DFT results

formula	system	theory	remark	result
amorphous In-Ga-Zn oxide (In:Ga:Zn = 2:1:3)	O atom (bonded to 1 In and 3 Zn at 1.92 to 2.27 Å), defect-free, quenched sample 1	HSE06 on r2SCAN geometries	such values missed their lab check; a learned potential made the glass	NQCC C_Q for ¹⁷O -1.58 MHz
gaseous Ru(EtCp)⁻	triplet, anion of: (ethylcyclopentadienyl)ruthenium	ωB97X-D3(BJ)	a ground state's spin is unsure	E_ZPE 3.768 eV
methylated amorphous SiO2 (a model of SiOCH), with 2.8 Si-CH3 and 1.4 OH per nm²	reaction O-H* + Ru(EtCp)2 → O-Ru(EtCp)* + EtCpH (Ru(EtCp)2 = bis(ethylcyclopentadienyl)ruthenium) at a full inhibitor layer of (dimethylamino)trimethylsilane (bound by SiMe3(NMe2) + H* → SiC3H9* + C2H7N; 0.7 per nm²), 1.45 nm² cell	rev-vdW-DF2//r2SCAN+rVV10	not checked against measurements; one patch of a glass that a learned potential made; the slab may have a lower form	transition-state energy relative to the separated reactants 1.81 eV; E_a from the adsorbed state 2.48 eV; ΔE_TS, inhibited minus uninhibited surface, each at its best site 0.61 eV; reaction energy with the products still adsorbed, referenced to the separated reactants 1.04 eV; overall energy change of reaction from isolated reactants to isolated products 2.47 eV
a 4-layer stack of H-MoTe2 in AbA BcB CaC AbA stacking	sites lettered from the bottom, anions in capitals, doped by two symmetric gates, carriers at 300 K, atoms held fixed	r2SCAN+rVV10	not checked against measurements	fractional carrier population of layer 1 from the bottom at a p-type doping of 3×10¹³ cm⁻² 0.22; fractional carrier population of layer 2 from the bottom at a p-type doping of 3×10¹³ cm⁻² 0.17; fractional carrier population of layer 3 from the bottom at a p-type doping of 3×10¹³ cm⁻² 0.19; fractional carrier population of layer 4 from the bottom at a p-type doping of 3×10¹³ cm⁻² 0.42; fractional carrier population of layer 1 from the bottom at a p-type doping of 1×10¹³ cm⁻² 0.07; fractional carrier population of layer 2 from the bottom at a p-type doping of 1×10¹³ cm⁻² 0.19
ion-pair production in the gas phase (e + YO(OH) → Y(OH)⁺ + O⁻ + e)	-	CCSD(T)//ωB97X-D3(BJ)	not checked against measurements	thermochemical threshold E_th(0 K) 10.82 eV
rutile TiO2 with 2 Al for Ti and 1 O vacancy in 16 formula units	lowest arrangement found, (110) film at -2% biaxial strain, space group Fmm2, the ideal rutile cell's axes a ≤ b, single domain at 0 K and fixed strain	r2SCAN+rVV10 with PBEsol's Born charges and ε∞	this method missed its lab check; the rutile cell can't hold a distortion that may lower it; for one orientation of the dopants; the cell is polar, so this may be a frozen ferroelectric's response; undoped rutile TiO2 comes out much too soft	directionally averaged static relative permittivity ε_r 62.0; zero-frequency dielectric constant for E ⊥ film plane 45.2; static relative permittivity along the a axis 39.6; total (electronic + ionic) dielectric constant along b 39.6; ε_c(0) 107
the reaction WH(Cp)* → WH* + (Cp)* on W(110)	-	harmonic transition-state theory on rev-vdW-DF2	this method missed its lab check on barriers	log10 of the rate constant of the forward reaction in s⁻¹ at 200 °C 6.8; log10 of the rate constant of the forward reaction in s⁻¹ at 300 °C 7.7; log10 of the rate constant of the forward reaction in s⁻¹ at 400 °C 8.4; 300 °C reverse rate constant per site at unit coverages, log10(k/s⁻¹) 11.1
AlN(10-10) surface with each top-layer Al capped by one NH2 and each top-layer N by one H	band of the N-H stretch of weakly hydrogen-bonded NH bonded to three Al (one mode per cell) at the reacting site after the step N-H* + HfCl4 → N-HfCl3* + HCl, cell area 0.9 nm²	HSE06-D3(BJ)	not checked against measurements; the product may have lower forms	infrared band strength per cell for out-of-plane polarisation 36 km/mol
the aqueous cleavage of the Ge-Te bond of GeH2(OH)-TeGeH3 (a cluster model of GeTe) by HF	3 further explicit waters, etchant at 1 mol/L, associative path	r2SCAN-D4/SMD//B3LYP-D4	this method missed its lab check	G_rel of the reactant complex (RC) at 25 °C, with the infinitely separated reactants set to zero 16.3 kJ mol⁻¹; Gibbs free energy of the first transition state (Ge-F bond formation and 2 H transfers) relative to the separated reactants at 25 °C 47.1 kJ mol⁻¹; ΔG_IM relative to the sum of the isolated reactants (adduct intermediate, T = 25 °C) 44.7 kJ mol⁻¹; ΔG of TS2 vs. separated reactants (Ge–Te cleavage, 25 °C) 61.8 kJ mol⁻¹; Gibbs free energy of the product complex relative to the separated reactants at 25 °C 48.2 kJ mol⁻¹
amorphous InGaZnO_x (In/Ga/Zn molar ratio 2/1/2)	In atom (neighbours O at 2.16, 2.18, 2.18, 2.18 and 2.22 Å; nearest metal Zn at 3.05 Å; 1.96 Å from the defect) with the most spin in its sphere at an O vacancy (charge +1; the missing O was bonded to 2 In and 1 Zn; nearest metals In at 2.0 Å, In at 2.1 Å, Zn at 2.3 Å, Zn at 2.9 Å and Ga at 3.6 Å)	HSE06 on r2SCAN geometries	not checked against measurements; a learned potential made the glass; it may ionize in a larger cell; this method's Ga and In couplings were 30 to 70% too small in two measured radicals; the isotropic part lacks core polarization; this form is never the stable one in HSE06	¹¹⁵In Fermi contact hyperfine coupling 1999 MHz; ¹¹⁵In hyperfine coupling tensor principal component (smallest in magnitude) 1944 MHz; ¹¹⁵In hyperfine coupling tensor principal component (intermediate in magnitude) 1946 MHz; ¹¹⁵In A-tensor principal value (largest by absolute value) 2106 MHz
(21-30)-plane 180° domain wall of wz-Al0.954Sc0.046N	IDB*-type boundary kinked every 2½ cells, advancing by displacement of its kinks, a single 216-site random arrangement	PBEsol on r2SCAN+rVV10 geometries	not checked against measurements	domain wall formation energy per unit area 254 mJ/m²
5.5 HF per nm² adsorbed on hydroxylated wurtzite ZnO(0001) with 5.6 bridging OH per nm²	removal of one surface atom as ZnF2(g), 1.08 nm² surface cell	RPBE//r2SCAN+rVV10	not checked against measurements; a rebuilt layer, which a real surface needn't reach; an upper bound; the polar slab has an unscreened field	lowest-energy removal cost among the sites examined, any ligands taken off the surface 2.73 eV
glassy InGaZnO4	Ga atom (bonded to 4 O; 3.33 Å from the defect) at interstitial H (charge -1; as H on metal; nearest metals Zn at 1.6 Å, Ga at 1.8 Å, Ga at 2.7 Å, In at 3.1 Å and Ga at 3.3 Å)	r2SCAN	such values missed their lab check; a learned potential made the glass; usually not the lowest form at this charge	nuclear quadrupole coupling constant C_Q of ⁷¹Ga 6.9 MHz; quadrupolar asymmetry parameter η_Q 0.65
Pt(111) at a terrace loading of 0.9 Cl/nm²	etch step *PtCl3 + *Cl → PtCl4(g) (the Pt is an adatom, and takes Cl from the terrace), 1.07 nm² surface cell	r2SCAN+rVV10	not checked against measurements; its electronic state is in doubt	ΔE_r for forming the adsorbed products, before they desorb 0.07 eV; reaction energy to the most stable adsorbed product state found 0.01 eV
Gd,Si-codoped t-ZrO2 (P42/nmc) with 12.5% Gd and 6.25% Si on the cation sublattice and 3.12% of O sites vacant for charge compensation	0 GPa, Zr26Gd4Si2O62 quasirandom supercell, single configuration	r2SCAN+rVV10	the tetragonal cell is distorted, and is tetragonal only on average	average AIM (Bader) charge of Gd 2.22 e; average AIM (Bader) charge of Zr 2.69 e; average AIM (Bader) charge of Si 3.31 e; average AIM (Bader) charge of O -1.38 e
a stack of α-In2Se3-type In2S3 (fourfold side up), α-In2Se3-type In2S3 (fourfold side down) and α-In2Se3-type In2S3 (fourfold side down) (bottom to top) in AcBbA BaAcB AbBcA stacking	sites lettered from the bottom, anions in capitals	HSE06 on r2SCAN+rVV10 geometries	not checked against measurements; rough, as the gap is nearly or fully closed	change in average atomic-site electrostatic potential from layer 1 to layer 2 (numbered from the bottom up) -7.7 mV; change in average atomic-site electrostatic potential from layer 2 to layer 3 (numbered from the bottom up) -1732.3 mV
tetragonal (P4mm) PbTiO3(001) sandwiched between short-circuited Pt(001) electrodes	25 cation planes thick, ending in PbO, fcc Pt strained to fit the film, abrupt single-domain model, at the interface that the polarization points away from	r2SCAN+rVV10	not checked against measurements	N_contacts/A for O(film)–Pt(electrode) 6.6 per nm²; closest O(film)···Pt(electrode) contact 1.98 Å; average O(film)–Pt(electrode) contact distance 1.98 Å; N_contacts/A for Pb(film)–Pt(electrode) 6.6 per nm²; closest Pb(film)···Pt(electrode) contact 2.75 Å; average Pb(film)–Pt(electrode) contact distance 2.75 Å
gas-phase dissociative ionization e⁻ + AlH2Et → AlH2⁺ + C2H5 + 2 e⁻	-	PBE0-D3(BJ)//ωB97X-D3(BJ)	not checked against measurements	thermochemical threshold E_th(0 K) 10.29 eV
SiH2Cl2* → SiHCl2* + H* on Si-terminated C54-TiSi2(111) with 10.3 Cl/nm² preadsorbed	surface cell area 1.36 nm²	harmonic transition-state theory on optB88-vdW//rev-vdW-DF2	the same calculation in rev-vdW-DF2 missed its lab check on clean surfaces' barriers; the surface itself rearranges; the layer rearranges into a lower form than its reference; an adsorbed state may be short-lived; the layer has a lower arrangement that the search missed; counts from the reactant's rearranged layer; the top may be too high, as its layer is in a higher form than the reactant's; may include a further rebuilding of the surface	log10 of the rate constant of the forward reaction in s⁻¹ at 200 °C -4.2; log10 of the rate constant of the forward reaction in s⁻¹ at 300 °C -1.4; log10 of the rate constant of the forward reaction in s⁻¹ at 400 °C 0.6
the reaction CHOH* → COH* + H* on Ni/Si-terminated NiSi(111)	-	optB88-vdW//rev-vdW-DF2	not checked against measurements	energy of reaction with all species adsorbed separately 0.22 eV
gaseous Ta(NtBu)F2	name: (tert-butylimido)difluorotantalum	ωB97M-V without VV10//ωB97X-D3(BJ)	-	permanent electric dipole moment 0.84 D
SiICH3* → CH3* + SiI* over the Si-terminated (011) facet of PtSi (b < a < c)	-	RPBE//rev-vdW-DF2	not checked against measurements	energy of reaction with all species adsorbed separately -0.48 eV
amorphous Ta2O5 with 4.7×10¹⁴ OH/cm²	reaction O-H* + Hf(NMe2)4 → O-Hf(NMe2)3* + HNMe2 (Hf(NMe2)4 = tetrakis(dimethylamido)hafnium) at a full inhibitor layer of butylphosphonic acid (bound by BuPO3H2 + OH* → PC4H10O3* + H2O; 4.7 per nm²), less one molecule per cell,, 1.27 nm² supercell	HSE06-D3(BJ)//r2SCAN+rVV10	not checked against measurements; a lower path may exist; from a constrained structure, not a true saddle; one patch of a glass that a learned potential made; the reference layer relaxed to a lower form; the slab has a lower form	transition-state energy relative to the separated reactants 4.09 eV; E_a from the adsorbed state 4.98 eV
gas-phase dissociative ionization e⁻ + Ta(NtBu)Cl → Ta(NtBu)⁺ + Cl + 2 e⁻	-	B2GP-PLYP-D3(BJ)//ωB97X-D3(BJ)	not checked against measurements; a ground state's spin is unsure	thermochemical threshold E_th(0 K) 11.29 eV